At the PET-OMat-S+D3(BJ) (machine-learned potential) level, orthorhombic SnMg2SiN4 [Ama2] shows a K_0 of 146 GPa. At the DFT-PBEsol level, FeAl [Pm-3m] shows a K_0 of 191 GPa. When it is measured, the bulk modulus is 138 GPa (298 K, isothermal). At the DFT-PBEsol level, cubic Zr2SrBaO6 [Fm-3m] shows a K_0 of 164 GPa. At the PET-OMAD-S (machine-learned potential) level, GaAlNP [P3m1] shows a K_0 of 113 GPa.